First-principles data

According to DFT-PBEsol, Ca2Cu3Ge [P63/mmc] has a lowest optical-branch frequency at the BZ center (negative for an imaginary mode) of 90.14 cm-1.